DFT results

RPBE//rev-vdW-DF2 predicts that the step Ir(1,5-COD)(Cp)* ⟶ Ir(cyclo[CCHCHCHCH])(1,5-COD)* + H* on the (100) surface of Ir (cod: 1,5-cyclooctadiene) (remark: this method puts whole depositions too far uphill; an adsorbate's ring lies on the surface, and has nearly left its metal) has a reaction energy (each species adsorbed separately) of -2.67 eV.
hybrid DFT (HSE06) predicts that H on O's site in a stack of amorphous Al2O3 between TiN(001) electrodes with 5.2 more O per nm² (8.8 Å from the electrode's outer plane at interface 1, in the amorphous Al2O3, at a site bonded to 3 Al, 8.6×10¹³ per cm²) (remark: one site in one model; includes another atom's leaving its site) has a charge state at the electrode's Fermi level of 1 e, a number of Bader electrons that the electrode gains from the defect of 0.35, a length of the H atom's shortest bond, to Al of 1.700 Å and a Bader charge of the H atom of -0.79 e.